Calculated properties

## adsorbed SiCl on the Ni-terminated (100) surface of δ-Ni2Si (axis setting b < a < c), surface cell area 1.05 nm²
rev-vdW-DF2 results
remark: not checked against measurements; the surface itself rearranges; at best metastable in rev-vdW-DF2
integral formation energy per adsorbate at 12.4 nm⁻² coverage, vs. SiH4(g), HCl(g) and H2(g): -1.06 eV

## wurtzite AlN in which Ca replaces 12.5% of the cations and 4.17% of the N sites are left vacant for charge compensation, zero stress, one Al42Ca6N46 special quasirandom structure (SQS)
HSE results
remark: this method missed its lab check
calculated E_gap (counting any defect levels): 1.76 eV